hybrid DFT (HSE06) gives Nb substituting for B in free-standing single-layer h-BN (remark: such values missed their lab check) a transition level above valence band (+2/+1) of -1.30 eV, a transition level relative to the vacuum level (+2/+1) of -7.87 eV, a transition level above valence band (+1/0) of 1.85 eV, a transition level relative to the vacuum level (+1/0) of -4.72 eV, a transition level above valence band (0/-1) of 4.69 eV and a transition level relative to the vacuum level (0/-1) of -1.88 eV.
r²SCAN+rVV10 gives in-layer S_int in 2H-MoS₂ (free-standing monolayer, εxx = εyy = +2%) (remark: the same atoms are lower as another defect; such values missed their lab check) a transition level above valence band (+2/+1) of -0.48 eV, a transition level below conduction band (+2/+1) of 1.78 eV, a transition level relative to the vacuum level (+2/+1) of -6.50 eV, a transition level above valence band (+1/0) of 0.18 eV, a transition level below conduction band (+1/0) of 1.12 eV and a transition level relative to the vacuum level (+1/0) of -5.84 eV.
HISS gives an interstitial titanium atom in m-HfO₂ (total magnetic moment 1 μB for q = -1 and 0 μB for q = -2) (remark: this method missed its lab check) a transition level above valence band (-1/-2) of 6.35 eV and a transition level below conduction band (-1/-2) of 0.23 eV.
DFT (r2SCAN) predicts that Sr on Ga's site in wurtzite GaN (space group P63mc) (in its lowest form at each charge) (remark: not checked against measurements) has a transition level above valence band (0/-1) of 0.40 eV, a pressure coefficient of the transition level's height above the valence band (0/-1) of 2 meV/GPa and a pressure coefficient of the transition level's depth below the conduction band (0/-1) of 34 meV/GPa.
DD-RSH-CAM predicts that an indium atom occupying a tungsten lattice site in 2H-WSe₂ (space group P6₃/mmc) (remark: this method missed its lab check) has a transition level above valence band (0/-1) of 0.62 eV, a transition level below conduction band (0/-1) of 0.89 eV, a transition level above valence band (-1/-2) of 1.14 eV and a transition level below conduction band (-1/-2) of 0.37 eV.
rev-vdW-DF2 predicts that Al substituting for Hf in free-standing monolayer 1T-HfS₂ (remark: such values missed their lab check) has a transition level above valence band (+1/-1) of -0.13 eV, a transition level below conduction band (+1/-1) of 1.35 eV and a transition level relative to the vacuum level (+1/-1) of -6.64 eV.
dielectric-dependent range-separated hybrid r²SCAN gives a vacancy of Se beside a vacancy of Se across the layer in free-standing monolayer SnSe (puckered) (remark: the same atoms are lower as another defect; an unsure charge correction; such values missed their lab check) a transition level above valence band (-1/-2) of 1.65 eV, a transition level below conduction band (-1/-2) of 0.54 eV and a transition level relative to the vacuum level (-1/-2) of -3.43 eV.
dielectric-dependent range-separated hybrid r²SCAN gives vanadium on W's site beside C on S's site in free-standing monolayer 2H-WS2 (remark: a charge is only barely stable; such values missed their lab check) a transition level above valence band (-1/-2) of 2.89 eV, a transition level below conduction band (-1/-2) of 0.04 eV and a transition level relative to the vacuum level (-1/-2) of -3.55 eV.
DD-RSH-CAM predicts that a germanium atom occupying an aluminum lattice site in zinc-blende AlAs (space group F4̄3m) (remark: a lower state may be missing; a charge may not be stable; this method missed its lab check) has a transition level above valence band (0/-1) of 2.21 eV and a transition level below conduction band (0/-1) of 0.03 eV.
r²SCAN with HSE06 band edges + a hydrogenic model with r²SCAN's band mass predicts that a phosphorus atom occupying a silicon lattice site in hexagonal MoSi₂ (remark: an unsure finite-size correction; this method missed its lab check) has a transition level above valence band (+1/0) of 0.54 eV and a transition level below conduction band (+1/0) of 0.00 eV.
r²SCAN+rVV10 predicts that Mo-substitutional Ir in freestanding ML 2H-MoTe₂ (remark: such values missed their lab check) has a transition level above valence band (0/-1) of 1.07 eV, a transition level below conduction band (0/-1) of 0.10 eV and a transition level relative to the vacuum level (0/-1) of -4.00 eV.
G0W0@r²SCAN + r²SCAN relaxation energies predicts that an interstitial tantalum atom in Si₂ON₂ (space group Cmc2₁) (remark: a lower state may be missing; spin-orbit coupling matters here, and is left out; less sure for a partly filled d or f shell; an unsure finite-size correction; the host's gap may be too narrow; not converged with the cell's size; not checked against measurements) has a transition level above valence band (-2/-3) of 6.46 eV.
DD-RSH-CAM + a hydrogenic model with r²SCAN's band mass predicts that a carbon atom occupying an arsenic lattice site in zinc-blende InAs (space group F4̄3m) (remark: spin-orbit coupling matters here, and is left out; this method missed its lab check) has a transition level above valence band (0/-1) of 0.02 eV and a transition level below conduction band (0/-1) of 0.51 eV.
hybrid DFT (HSE06) gives an interstitial fluorine atom neighboring an interstitial carbon atom in diamond cubic Si (space group Fd3̄m) (global-minimum configuration found for each charge state) a transition level above valence band (0/-1) of 0.72 eV, a pressure coefficient of the transition level's height above the valence band (0/-1) of -11 meV/GPa and a pressure coefficient of the transition level's depth below the conduction band (0/-1) of -6 meV/GPa.
DD-RSH-CAM predicts that a sulfur atom occupying an arsenic lattice site in CuAu-ordered GaAlAs₂ (atomically ordered alloy) (remark: a less sure level; may be too deep; this method missed its lab check) has a transition level above valence band (+1/0) of 1.83 eV and a transition level below conduction band (+1/0) of 0.21 eV.
DD-r²SCAN predicts that Tc on Si's site in alpha-quartz SiO2 (space group P3221) (in its lowest form at each charge) (remark: the spin is unsure; not checked against measurements) has a transition level above valence band (+1/0) of 4.95 eV, a pressure coefficient of the transition level's height above the valence band (+1/0) of 50 meV/GPa and a pressure coefficient of the transition level's depth below the conduction band (+1/0) of 79 meV/GPa.